Calculated properties

According to r2SCAN+rVV10, the etch step (*Si)GeHCl2 + HF(g) → *SiH + GeHCl2F(g) (HF breaking the last Ge-Si back bond) on Si(111) with a single hydrogen atom chemisorbed on each first-layer silicon atom (periodic slab with a lateral area of 1.15 nm²) has a r(Si–H) (newly formed bond, product) of 1.50 angstrom.